Calculated properties

According to r2SCAN on HSE06 geometries, Mn on Ga's site next to S on N's site in wurtzite GaN (P63mc) (charge 0, spin 5/2, about Cs symmetry, nucleus: Mn with 3 N at 2.02 to 2.03 Å and 1 S at 2.33 Å, part of the defect and with the most spin) (remark: not checked against measurements) has a quadrupole coupling eQVzz/h of ⁵⁵Mn of 70.4 MHz.